Calculated properties

We ran PBEsol on Ta₂NbIr₃Ga₃ (Ama2) and found that its average DOS within approximately ±0.4 eV of the Fermi level is 0.374 states/eV per atom and its relative energy taking the Amm2 atomic ordering with 0% unlike-species pairs as zero is -0.056 meV/atom.
We ran HSE06 on Hf4CoNi3Si4 (Pmm2) and found that its average DOS within approximately ±0.4 eV of the Fermi level is 0.250 states/eV per atom.
When VZn2 (C2/m) (on the lattice of VAu2) is calculated with PBEsol, the average DOS within approximately ±0.4 eV of the Fermi level is 0.901 states/eV per atom, the spin polarization ratio near the Fermi energy is 15.46 % and the highest spin moment of any atom is 1.973 μ_B.
When KCrF₆ (R3̄) (moments aligned ↑↑↓) is calculated with LDA, the average DOS within approximately ±0.4 eV of the Fermi level is 0.522 states/eV per atom, the spin polarization ratio near the Fermi energy is 31.42 %, the highest spin moment of any atom is 0.784 μ_B and the E − E(FM start) is 34.13 meV per Cr atom.
We ran r2SCAN+SOC on CaAuZn (Pnma) and found that its average DOS within approximately ±0.4 eV of the Fermi level is 0.494 states/eV per atom.
We ran PBEsol on Sc6Co3AsP2 (C2) (at 2.5 GPa) and found that its average DOS within approximately ±0.4 eV of the Fermi level is 0.700 states/eV per atom.
We ran HSE06 on InYO₂ (Pmmm) and found that its average DOS within approximately ±0.4 eV of the Fermi level is 0.057 states/eV per atom.
We ran HSEsol on Sc₆As₄TeS (C2/m) (+1% axial strain in the [001] direction) and found that its average DOS within approximately ±0.4 eV of the Fermi level is 0.284 states/eV per atom.
We ran mTASK on CoNiSi (Pnma) (under an applied pressure of 10 GPa) and found that its average DOS within approximately ±0.4 eV of the Fermi level is 0.689 states/eV per atom.
We ran optB86b-vdW on SnGe₄C₇ (P3m1) and found that its average DOS within approximately ±0.4 eV of the Fermi level is 0.173 states/eV per atom.
When TaWS₂Te₂ (P3m1) (-3.6% biaxial strain in (0001), no Poisson relaxation) is calculated with OFR2 (remark: doubtful: the average over energy may be far from the value at the Fermi level itself, and can even change the other way), the average DOS within approximately ±0.4 eV of the Fermi level is 0.506 states/eV per atom.
When U2RuGa8 (P4/mmm) is calculated with LDA (remark: not the ground state), the average DOS within approximately ±0.4 eV of the Fermi level is 1.207 states/eV per atom and the spin polarization ratio near the Fermi energy is 17.43 %.